## Cs2TeF6 (P-3m1)
r²SCAN results
E$_{form}$: -2.63 eV per atom

## Cs2PdF4 (P4/mmm)
r2SCAN+rVV10 results
E$_{form}$: -2.41 eV per atom

## IrTeI (P3m1, No. 156)
rev-vdW-DF2 results
E$_{form}$: -0.12 eV per atom

## HfPtCu (P$\bar{6}$2m, No. 189)
r²SCAN results
E$_{form}$: -0.71 eV per atom

## Hf$_{12}$SeS$_2$ (R$\bar{3}$, No. 148)
r²SCAN results
E$_{form}$: -0.55 eV per atom

## Ca$_2$Pt$_2$Bi (C2/c, No. 15)
r²SCAN results
E$_{form}$: -0.93 eV per atom

## NbCoGe (Pnma, No. 62)
PBE results
E$_{form}$: -0.47 eV per atom

## tungsten zinc boride (W₄ZnB₄) (Immm, orthorhombic)
PBE results
E$_{form}$: -0.24 eV per atom

## KNiO (I4/mmm, No. 139)
r²SCAN results
E$_{form}$: -1.01 eV per atom

## EuNbO4 (C2/c)
HSE06 results
E$_{form}$: -3.00 eV per atom

## CuGa$_2$Se$_4$ (P$\bar{4}$2m, No. 111)
r²SCAN results
E$_{form}$: -0.54 eV per atom

## SrNiRh (Imma, No. 74)
r²SCAN results
E$_{form}$: -0.14 eV per atom

## NaPbLuO4 (Pmc21)
r²SCAN results
E$_{form}$: -2.20 eV per atom

## Rb2ScSbSe4 (P2/m)
r2SCAN+rVV10 results
E$_{form}$: -1.32 eV per atom

## Li$_2$Ga$_2$O(BO$_3$)$_2$ (C2, No. 5)
HSE06 results
E$_{form}$: -2.27 eV per atom

## Fe$_2$O(PO$_4$)F (Cc, No. 9)
PBE results
E$_{form}$: -1.77 eV per atom